BaSrZr2O6 (space group P4/mmm, No. 123) (P4/mmm atomic arrangement with 67% mixed pairs) was studied in PW91 (remark: doubtful: it includes the strain energy of another functional's geometry), where its energy difference ΔE with respect to the Imm2 ordered configuration equals 11.23 meV/atom.